r²SCAN predicts that LiScZrAl₃ in R3̄m, No. 166 has a formation energy of -0.42 eV/atom.
an independent-particle absorption spectrum (r2SCAN, shifted to HSE06's gap) predicts that CaBr₂O₄ in C2/m, No. 12 (gap: HSE06, wavelength: 589, thickness: 500) has a Abbe number of 13.7.